Calculated properties

crystal	space group	system	theory	result
BaNiGe3	I4mm	-	r2SCAN	volume per atom 20.2 Å³/atom
Fe2Ni3Pd3	Pmmm	(001) in-plane biaxial strain of -3%	LDA	volume per atom 11.7 Å³/atom
GeO4V	Pmmn	-	HSE06	net spin moment 0.17 μB per atom
ordered Cs0.5Rb0.5LaO2	P-6m2	-	DD-RSH-CAM	calculated minimum direct band gap 5.706 eV; median photon energy of the optical transitions 11.49 eV